We ran r²SCAN with HSE06 band edges on a Se_S center in Al₂Ag₂Se₃S in C2 (under the most favorable growth conditions for the defect) and found that its defect formation enthalpy with the Fermi energy at midgap is -0.03 eV.
When an Y_Bi center in YBiP₂O₈ in I4̄m2 (under the most favorable growth conditions for the defect) is calculated with r²SCAN with HSE06 band edges (remark: further charges may be stable; Its formation energy is below zero at every Fermi level, so either the crystal takes up this defect in bulk, or a competing phase that would limit it isn't listed), the defect formation enthalpy with the Fermi energy at midgap is -0.16 eV.